Simulation summary

| formula | symmetry | system | theory | remark | result |
|---|---|---|---|---|---|
| Al2 As1 Sb1 | P-4m2, No. 115 | palladium at an interstitial site, atomically ordered alloy | HSE06 | a lower state may be missing; unreliable, as a larger cell changes the relaxation energy greatly; this method missed its lab check on levels | E_rel (e⁻ capture at q = +1) 0.22 eV; avg. phonon energy (e⁻ capture at q = +1) 24 meV |
| α-gallium(III) nitride | - | lithium–scandium defect pair (Li_Ga–Sc_Ga), net magnetization 1 μB (q = -1), 0 μB (q = -2) | r2SCAN | from an extrapolated curve; such values missed their lab check | E(q = -1, Req of q = -2) − E(q = -1, Req of q = -1) 0.29 eV; HR factor, q = -1, starting at the q = -2 geometry 6.8 |
| 4H-carborundum | P63mc, No. 186 | silicon–oxygen defect pair (Si_C–O_i), at the h site of C, total magnetic moment 1 μ_B for q = -1 and 0 μ_B for q = -2 | DD-r2SCAN | one charge is never the lowest (negative U); such values missed their lab check | E(q = -1, Req of q = -2) − E(q = -1, Req of q = -1) 0.77 eV; HR factor, q = -1, starting at the q = -2 geometry 16; 1D effective phonon energy ħΩ, charge -1, -1/-2 CCD 45 meV; E(q = -2, Req of q = -1) − E(q = -2, Req of q = -2) 0.78 eV; HR factor, q = -2, starting at the q = -1 geometry 16; 1D effective phonon energy ħΩ, charge -2, -1/-2 CCD 44 meV |
| hafnium dioxide | Pca21, No. 29 | hafnium-site silicon, net spin moment: 0 μB for charge 0, 1 μB for charge -1, metastable defect configuration for charge 0 | DD-r2SCAN | from an extrapolated curve; such values missed their lab check | E(q = -1, Req of q = 0) − E(q = -1, Req of q = -1) 2.07 eV; HR factor, q = -1, starting at the q = 0 geometry 71 |
| HfSiO4 | I41/amd | Ti on Hf's site, net spin 1 μB at charge +1 and 0 μB at charge 0 | HSE06 | from an extrapolated curve; such values missed their lab check | E(q = +1, Req of q = 0) − E(q = +1, Req of q = +1) 1.14 eV; HR factor, q = +1, starting at the q = 0 geometry 31 |
| MgO | Fm-3m | C on O's site, net spin 1 μB at charge +5 and 0 μB at charge +4 | DD-r2SCAN | it has rearranged away from the named sites; one charge is never the lowest (negative U); an unsure charge correction; such values missed their lab check | E(q = +5, Req of q = +4) − E(q = +5, Req of q = +5) 1.83 eV; HR factor, q = +5, starting at the q = +4 geometry 23; 1D effective phonon energy ħΩ, charge +5, +5/+4 CCD 78 meV; E(q = +4, Req of q = +5) − E(q = +4, Req of q = +4) 1.87 eV; HR factor, q = +4, starting at the q = +5 geometry 23; 1D effective phonon energy ħΩ, charge +4, +5/+4 CCD 81 meV |
| diamond cubic Si | Fd-3m | Pt on Si's site next to Te on Si's site, net spin 1 μB at charge +1 and 0 μB at charge 0 | r2SCAN | the spin is unsure; such values missed their lab check | E(q = +1, Req of q = 0) − E(q = +1, Req of q = +1) 0.15 eV; HR factor, q = +1, starting at the q = 0 geometry 11; 1D effective phonon energy ħΩ, charge +1, +1/0 CCD 14 meV; E(q = 0, Req of q = +1) − E(q = 0, Req of q = 0) 0.13 eV; HR factor, q = 0, starting at the q = +1 geometry 11; 1D effective phonon energy ħΩ, charge 0, +1/0 CCD 12 meV |
| alpha-quartz germanium oxide | - | germanium vacancy, net spin moment: 0 μB for charge 0, 1 μB for charge -1, metastable defect configuration for charge -1 | DD-r2SCAN | one charge is never the lowest (negative U); such values missed their lab check | E(q = 0, Req of q = -1) − E(q = 0, Req of q = 0) 2.10 eV; HR factor, q = 0, starting at the q = -1 geometry 93; 1D effective phonon energy ħΩ, charge 0, 0/-1 CCD 20 meV; 1D effective phonon energy ħΩ, charge -1, 0/-1 CCD 18 meV; FWHM at 0 K of the luminescence from hole capture by a centre of charge -1 0.54 eV |
| alpha-aluminium oxide | - | interstitial aluminum, net spin moment: 0 μB for charge -1, 1 μB for charge -2, metastable defect configuration for charge -1 | r2SCAN | a lower electronic state was found; from an extrapolated curve; such values missed their lab check | E(q = -2, Req of q = -1) − E(q = -2, Req of q = -2) 2.42 eV; HR factor, q = -2, starting at the q = -1 geometry 42 |
| cubic diamond (carbon) | - | magnesium-vacancy complex (Mg_C–V_C), net magnetization 2 μB (q = -2), 1 μB (q = -3) | DD-r2SCAN | an unsure charge correction; such values missed their lab check | E(q = -2, Req of q = -3) − E(q = -2, Req of q = -2) 0.05 eV; HR factor, q = -2, starting at the q = -3 geometry 0.55; 1D effective phonon energy ħΩ, charge -2, -2/-3 CCD 87 meV; E(q = -3, Req of q = -2) − E(q = -3, Req of q = -3) 0.05 eV; HR factor, q = -3, starting at the q = -2 geometry 0.55; 1D effective phonon energy ħΩ, charge -3, -2/-3 CCD 88 meV |
| anatase TiO2 | I41/amd | vacancy of Ti, net spin 2 μB at charge 0 and 1 μB at charge -1, in a metastable form at charge 0 | DD-r2SCAN | one charge is never the lowest (negative U); such values missed their lab check | E(q = -1, Req of q = 0) − E(q = -1, Req of q = -1) 2.07 eV |
| HfZrO4 | Pc | C on O's site next to interstitial H, on the O site with 2 Hf + 1 Zr neighbours at a mean 2.11 Å, net spin 1 μB at charge 0 and 0 μB at charge -1, in a metastable form at charge -1 | HSE06 | one charge is never the lowest (negative U); such values missed their lab check | E(q = 0, Req of q = -1) − E(q = 0, Req of q = 0) 1.11 eV; HR factor, q = 0, starting at the q = -1 geometry 27; 1D effective phonon energy ħΩ, charge 0, 0/-1 CCD 34 meV; E(q = -1, Req of q = 0) − E(q = -1, Req of q = -1) 1.14 eV; HR factor, q = -1, starting at the q = 0 geometry 29; 1D effective phonon energy ħΩ, charge -1, 0/-1 CCD 34 meV |